Si₀.₅Ge₀.₅(100) surface with OH bound to the Si atom and H to the Ge atom of each dimer, on alternating sides of the row, surface O atom (bonded to Si, and to Si of the adsorbate; 0.1 Å above the adsorbate-free surface's top heavy atom) beside the adsorbed product of the step O-H* + SiMe3(NMe2) → O-SiMe3* + HNMe2, adsorption density 0.82 nm⁻² by PBEsol ΔSCF on r2SCAN+rVV10 geometries (remark: its lab check passed, but had no case like this; one random arrangement of the alloy; the product may have lower forms) → oxygen 1s ionisation energy referred to the adsorbate-free surface's vacuum level after calibration against a single measured line 535.82 eV
α-cristobalite SiO2(101) with 4.9 single silanols per nm², surface O atom (bonded to H and Si, and to Al of the adsorbate; donating an H bond to O; 0.1 Å below the adsorbate-free surface's top heavy atom) beside the adsorbed product of the step O-H* + AlCl3 → O-AlCl2* + HCl, coverage 0.61 per nm² by r2SCAN ΔSCF on r2SCAN+rVV10 geometries (remark: its lab check passed, but had no case like this; the product may have lower forms) → oxygen 1s ionisation energy referred to the adsorbate-free surface's vacuum level after calibration against a single measured line 540.21 eV, binding energy offset of the oxygen 1s photoemission peak from the substrate's own peak 2.24 eV, O 1s core-level shift excluding final-state screening, relative to the same line of the substrate 1.97 eV, ΔBE_final(O 1s) vs. substrate peak 0.27 eV